DFT results

| Compound | System | Method | Remark | Result |
|---|---|---|---|---|
| EtNH2 adsorbed on Ir(111), with a quarter layer of O in fcc hollows (2×2) | adsorbed without dissociation, 0.98/nm² | r2SCAN+rVV10 | - | total Bader charge summed over the adsorbate atoms, net of nuclear charge 0.27 e; change in work function on adsorption (ΔΦ) -1.18 eV |
| TaBr5 adsorbed on the α-cristobalite SiO2 (101) surface (4.9 single silanols nm⁻²) | adsorbed without dissociation, 0.61/nm² | r2SCAN+rVV10 | - | total Bader charge summed over the adsorbate atoms, net of nuclear charge 0.01 e; adsorption-induced vacuum level shift 0.22 eV |
| CH2_ads on platinum (111) | - | rev-vdW-DF2 | - | q_Bader(ads) -0.04 e; work-function difference between the surface with and without the adsorbate, one adsorbate per 1.29 nm² -0.25 eV; largest harmonic frequency of the adsorbed species 3012 cm⁻¹ |
| Ta(CH3)Br4 on Al-terminated Al3Ta(110) | - | rev-vdW-DF2 | - | q_Bader(ads) -1.67 e; work-function difference between the surface with and without the adsorbate, one adsorbate per 1.4 nm² 0.51 eV; largest harmonic frequency of the adsorbed species 3019 cm⁻¹ |
| AlCl3 adsorption on AlN(0001) with F coverage of three quarters relative to the top Al atoms | adsorbed without dissociation, 1.00/nm² | r2SCAN+rVV10 | partly dissociated, with a bond stretched by over 18%; the slab has an unscreened polarization field; at best metastable, as a reacted form is lower in r2SCAN+rVV10; a bond of the surface opens | total Bader charge summed over the adsorbate atoms, net of nuclear charge 0.14 e; adsorption-induced vacuum level shift 0.86 eV |
| Si2H6 adsorbed on hydroxylated α-Al2O3(0001) with 15.3 × 10¹⁴ bridging OH per cm² | adsorbed without dissociation, 0.73/nm² | r2SCAN+rVV10 | some Bader basins are ill defined | total Bader charge summed over the adsorbate atoms, net of nuclear charge 0.01 e |
| adsorbed B2 on Al/Ni-terminated NiAl(110) | - | rev-vdW-DF2 | the surface itself rearranges | q_Bader(ads) -2.00 e; work-function difference between the surface with and without the adsorbate, one adsorbate per 0.94 nm² -0.26 eV; largest harmonic frequency of the adsorbed species 890 cm⁻¹ |
| SiMe3Cl adsorbed on amorphous HfO2 with 6.7 OH per nm² | adsorbed without dissociation, 0.84/nm² | r2SCAN+rVV10 | one small patch, and a learned potential made the glass | total Bader charge summed over the adsorbate atoms, net of nuclear charge 0.02 e; adsorption-induced vacuum level shift -0.37 eV |
| RuCp2 adsorbed on bare CoSi2(111), ending in a Si-Co-Si trilayer | adsorbed without dissociation, 0.91/nm² | r2SCAN+rVV10 | - | total Bader charge summed over the adsorbate atoms, net of nuclear charge 0.09 e; change in work function on adsorption (ΔΦ) -0.84 eV |
| adsorbed Al(CH3)3 on the aluminum-terminated (100) surface of RuAl already bearing 2.8 CH3 per square nanometer | in-plane cell area 1.07 nm² | rev-vdW-DF2 | - | q_Bader(ads) -0.30 e; ΔΦ_ads -0.24 eV; largest harmonic frequency of the adsorbed species 3005 cm⁻¹ |
| Mo(NMe2)4 adsorbed on hydroxylated anatase TiO2(001), with 4.7 terminal OH per nm² | coverage 0.78 per nm², intact | r2SCAN+rVV10 | the gap nearly closes, so it's sensitive to the cell and method; the real surface's reconstruction is left out | total Bader charge summed over the adsorbate atoms, net of nuclear charge 0.40 e; adsorption-induced vacuum level shift -1.61 eV |
| cyclo-C(CHCH2)CCHCHCH_ads at the Ru(10-15) surface | - | rev-vdW-DF2 | - | q_Bader(ads) -0.87 e; work-function difference between the surface with and without the adsorbate, one adsorbate per 1.35 nm² -0.53 eV; largest harmonic frequency of the adsorbed species 3080 cm⁻¹ |
| GeH4 on Si(100)-(2×1) with each dimer atom capped by a single Cl | adsorbed without dissociation, 0.85/nm² | r2SCAN+rVV10 | - | total Bader charge summed over the adsorbate atoms, net of nuclear charge 0.01 e; adsorption-induced vacuum level shift 0.00 eV |
| COH_ads on cobalt (0001) | - | rev-vdW-DF2 | - | q_Bader(ads) -0.38 e; work-function difference between the surface with and without the adsorbate, one adsorbate per 0.85 nm² -0.37 eV; largest harmonic frequency of the adsorbed species 3539 cm⁻¹ |
| MoF5 on Si-terminated tetragonal MoSi2(112) in the presence of preadsorbed fluorine (9.7 × 10¹⁴ atoms/cm²) | in-plane cell area 1.24 nm² | rev-vdW-DF2 | the surface itself rearranges; the layer rearranges into a higher form than its reference, and a lower one may exist; an adsorbed state may be short-lived; it may split as it lands; may include a further rebuilding of the surface | q_Bader(ads) -2.07 e; ΔΦ_ads 0.03 eV; largest harmonic frequency of the adsorbed species 619 cm⁻¹ |
| MoO2Cl2 on wurtzite-type ZnO(10-10) bearing 3.0 singly coordinated OH, 3.0 bridging OH and 3.0 molecular H2O per nm² | adsorbed without dissociation, 0.75/nm² | r2SCAN+rVV10 | at best metastable, as a reacted form is lower in r2SCAN+rVV10; a bond of the surface opens | total Bader charge summed over the adsorbate atoms, net of nuclear charge -0.26 e; adsorption-induced vacuum level shift 1.04 eV |